{"compound": "ScCu₂Si₂", "space_group": "I4/mmm, No. 139", "method": "DFT-r2SCAN", "electrical resistivity at 300 K [uOhm cm]": 9.8}
{"compound": "D022 VNi3", "space_group": "I4/mmm", "method": "DFT-r2SCAN", "electrical resistivity at 300 K [uOhm cm]": 14.0}
{"compound": "Ti₂MnRh", "space_group": "P4/mmm, No. 123", "method": "DFT-r2SCAN", "electrical resistivity at 300 K [uOhm cm]": 11.0}
{"compound": "Y₂Cu₂Te", "space_group": "P6̄m2, No. 187", "method": "DFT-r2SCAN", "electrical resistivity at 300 K [uOhm cm]": 46.0}
{"compound": "Mg₆Si₂N", "space_group": "Fm3̄m, No. 225", "method": "DFT-r2SCAN", "electrical resistivity at 300 K [uOhm cm]": 45.0}
{"compound": "holmium tritelluride (HoTe₃)", "space_group": "Cmcm, No. 63", "method": "DFT-r2SCAN", "electrical resistivity at 300 K [uOhm cm]": 30.0}
{"compound": "Ni3Pt", "space_group": "Pmmm", "method": "DFT-PBEsol", "electrical resistivity at 300 K [uOhm cm]": 3.6}
{"compound": "Hf₃N", "space_group": "P6₃22, No. 182", "method": "DFT-r2SCAN", "electrical resistivity at 300 K [uOhm cm]": 70.0}
{"compound": "Ta2AlC MAX phase", "space_group": "P63/mmc", "experiment": "resistivity = 23 μΩ cm (273 K)", "method": "PBEsol with spin–orbit coupling", "electrical resistivity at 300 K [uOhm cm]": 16.0}
{"compound": "Li₂AgAl", "space_group": "F4̄3m, No. 216", "method": "DFT-r2SCAN", "electrical resistivity at 300 K [uOhm cm]": 6.7}
{"compound": "WSi", "space_group": "P4/nmm, No. 129", "method": "PBEsol with spin–orbit coupling", "electrical resistivity at 300 K [uOhm cm]": 17.0}
{"compound": "NaTl-type NaIn", "method": "DFT-r2SCAN", "electrical resistivity at 300 K [uOhm cm]": 28.0}